ordered Sr2Al2.5Ga0.5 in Amm2 / DFT (PBEsol) / K0 37 GPa
Sc3Au2Zn2In2 in Cm / SevenNet-0 (machine-learned potential) / K0 79 GPa